First-principles data

1. orthorhombic ordered Ga₀.₇₅Al₀.₂₅As in Amm2, No. 38, neutral As_Ga center (site 2 of 2), 32-atom cell, from the pure elements: PBE (remark: doubtful: it includes the strain energy of another functional's geometry) formation energy 2.08 eV
2. trigonal ordered SbTe₀.₅Se₀.₅ in P3m1, No. 156, neutral v_Se center (site 3 of 3), 36-atom cell, from the pure elements: PBE+D3(BJ) (remark: doubtful) formation energy 2.11 eV
3. HfZr3O8 in I-42m, neutral Zr vacancy (site 1 of 2), 24-atom cell, from the pure elements: PBEsol (remark: doubtful: it includes the strain energy of another functional's geometry) formation energy 17.20 eV
4. orthorhombic Cu1 Hf1 Sb3 Ti1 in Pmm2, No. 25, neutral Hf_Ti center, 24-atom cell, from the pure elements: PBEsol formation energy -0.07 eV
5. wurtzite boron phosphide, neutral v_P center, 36-atom cell, P-rich: PBE formation energy 5.63 eV
6. monoclinic Al2 Bi1 In2 P3 in Pm, No. 6, neutral Bi_In center (next to 1 Bi and 3 P), 32-atom cell, from the pure elements: LDA (remark: doubtful: it includes the strain energy of another functional's geometry) formation energy 1.61 eV
7. trigonal Se4 Sn1 Ti1 in P3̄m1, No. 164, neutral Tiᵢ center, 24-atom cell, from the pure elements: PBE+D3(BJ) formation energy -1.87 eV
8. Pb2ScTaO6 in Amm2, neutral Sc interstitial, 30-atom cell, from the pure elements: optB88-vdW (remark: doubtful) formation energy 0.91 eV
9. orthorhombic ordered Si₀.₅Ge₀.₅ in Iba2, No. 45, neutral Geᵢ center, 32-atom cell, Si-rich: PBEsol formation energy 2.27 eV
10. rhombohedral silver bismuth disulfide (AgBiS₂) in R3̄m, No. 166, neutral v_Bi center, 28-atom cell, from the pure elements: LDA formation energy 1.48 eV
11. rhombohedral Bi1 Li6 O6 Rb1 in R3̄m, No. 166, neutral v_O center, 28-atom cell, from the pure elements: MACE-MPA-0 (machine-learned potential) formation energy 2.79 eV
12. In2AlP2As in P-3m1, neutral P-on-As antisite, 24-atom cell, from the pure elements: MACE-MPA-0 (machine-learned potential) formation energy 0.06 eV
13. AlGaN2 in Cm, neutral H interstitial, under -1% of biaxial strain in the (11-20) plane, 32-atom cell, from the pure elements: PET-OMat-S (machine-learned potential) formation energy 2.24 eV
14. orthorhombic Al1 As1 In1 P1 in Pmm2, No. 25, neutral v_In center, 32-atom cell, from the pure elements: PET-OMat-S (machine-learned potential) formation energy 3.48 eV
15. trigonal Al1 As1 P1 Tl1 in P3m1, No. 156, neutral v_Tl center, 36-atom cell, from the pure elements: PBE (remark: doubtful: it includes the strain energy of another functional's geometry) formation energy 0.39 eV
16. orthorhombic Ni1 P4 Si3 in Fmm2, No. 42, neutral Liᵢ center, under +0.75% of biaxial strain in the (110) plane, 32-atom cell, from the pure elements: LAK (remark: doubtful: it includes the strain energy of another functional's geometry) formation energy 0.98 eV